Computed values

CoW$_2$Ta$_2$ (I4/mmm, tetragonal) by PBEsol (remark: not the ground state) -> lowest Γ-point phonon frequency excluding acoustic modes (imaginary reported as negative) 93.38 cm^-1
Au2CdSiSe4 (I-42m) by PET-MAD-S 1.6 (machine-learned potential) -> volume 25.1 Å3/atom
SnZrSe$_2$S$_2$ (P$\bar{4}$, tetragonal), pressure: 3 GPa by r2SCAN (remark: doubtful) -> harmonic mean of the directional hole effective masses 1.089 m0
SnAuNi$_2$ (Amm2, orthorhombic) by r2SCAN -> ρ 12.14 g cm⁻³, nearest-neighbor distance averaged over all atoms 2.632 Å, cell parameter a 4.277 Å, b lattice parameter 5.511 Å, unit-cell parameter c 10.05 Å, average distance from the Au site to its 12 nearest neighbors 2.789 Å